With r2SCAN, we obtain for a Zn-for-Ga substitution next to a F-for-O substitution (Zn_Ga–F_O) in β-Ga2O3 (0 charge state, on the oxygen site coordinated by 3 Ga at 1.84 to 1.94 Å and the gallium site coordinated by 4 O at 1.84 to 1.87 Å) (remark: such values missed their lab check) an initial-state O 1s binding-energy shift from the perfect crystal (mean over 2 atoms 2.3 Å from the defect's centre) of -0.54 eV, an initial-state O 1s binding-energy shift from the perfect crystal (one atom 2.5 Å from the defect's centre) of -0.35 eV, an initial-state O 1s binding-energy shift from the perfect crystal (mean over 2 atoms 3.1 Å from the defect's centre) of 0.17 eV, an initial-state O 1s binding-energy shift from the perfect crystal (mean over 2 atoms 3.2 Å from the defect's centre) of 0.05 eV, an initial-state O 1s binding-energy shift from the perfect crystal (one atom 3.5 Å from the defect's centre) of 0.27 eV and an initial-state O 1s binding-energy shift from the perfect crystal (mean over 2 atoms 3.7 Å from the defect's centre) of 0.14 eV. Calculations on a Sr-for-Zr substitution next to a Nb-for-Zr substitution (Sr_Zr–Nb_Zr) in baddeleyite (ZrO2) (q = -1) with r2SCAN (remark: such values missed their lab check) yield an initial-state O 1s binding-energy shift from the perfect crystal (one atom 0.7 Å from the defect's centre) of 0.10 eV, an initial-state O 1s binding-energy shift from the perfect crystal (one atom 2.4 Å from the defect's centre) of 0.11 eV, an initial-state O 1s binding-energy shift from the perfect crystal (one atom 2.5 Å from the defect's centre) of -0.61 eV, an initial-state O 1s binding-energy shift from the perfect crystal (one atom 2.6 Å from the defect's centre) of -0.65 eV, an initial-state O 1s binding-energy shift from the perfect crystal (one atom 2.9 Å from the defect's centre, the lower in value of 2 sorts there) of -0.04 eV and an initial-state O 1s binding-energy shift from the perfect crystal (one atom 2.9 Å from the defect's centre, the higher in value of 2 sorts there) of 0.40 eV. Calculations on Sc on Hf's site next to Ti on Hf's site in HfZrO4 [Pc] (polar orthorhombic phase, Hf and Zr in alternate (001) planes, charge -1) with r2SCAN (remark: such values missed their lab check) yield an initial-state O 1s binding-energy shift from the perfect crystal (one atom 0.9 Å from the defect's centre) of 0.17 eV, an initial-state O 1s binding-energy shift from the perfect crystal (one atom 2.1 Å from the defect's centre) of -0.30 eV, an initial-state O 1s binding-energy shift from the perfect crystal (one atom 2.4 Å from the defect's centre) of -0.36 eV, an initial-state O 1s binding-energy shift from the perfect crystal (one atom 2.5 Å from the defect's centre) of 0.06 eV, an initial-state O 1s binding-energy shift from the perfect crystal (one atom 2.6 Å from the defect's centre) of -0.13 eV and an initial-state O 1s binding-energy shift from the perfect crystal (one atom 2.8 Å from the defect's centre) of -0.40 eV. With r2SCAN, we obtain for H at an interstitial site next to a Si-for-Y substitution (H_i–Si_Y) in cubic Y2O3 [Ia-3, #206] (Y site (6 × O, 2.25–2.33 Å), q = +2) (remark: such values missed their lab check) an initial-state O 1s binding-energy shift from the perfect crystal (one atom 3.8 Å from the defect's centre) of 0.49 eV, an initial-state O 1s binding-energy shift from the perfect crystal (one atom 3.9 Å from the defect's centre) of 0.52 eV and an initial-state O 1s binding-energy shift from the perfect crystal (one atom 4.0 Å from the defect's centre) of -0.12 eV. With r2SCAN, we obtain for a Sn-for-Hf substitution next to a S-for-O substitution (Sn_Hf–S_O) in monoclinic HfO2 (O site (3 × Hf, 2.04–2.14 Å), q = 0) (remark: such values missed their lab check) an initial-state O 1s binding-energy shift from the perfect crystal (one atom 2.2 Å from the defect's centre) of -0.14 eV, an initial-state O 1s binding-energy shift from the perfect crystal (one atom 2.3 Å from the defect's centre) of -0.09 eV, an initial-state O 1s binding-energy shift from the perfect crystal (one atom 2.4 Å from the defect's centre) of 0.22 eV, an initial-state O 1s binding-energy shift from the perfect crystal (one atom 2.5 Å from the defect's centre) of -0.56 eV, an initial-state O 1s binding-energy shift from the perfect crystal (one atom 2.8 Å from the defect's centre) of 0.37 eV and an initial-state O 1s binding-energy shift from the perfect crystal (one atom 3.1 Å from the defect's centre) of 0.44 eV.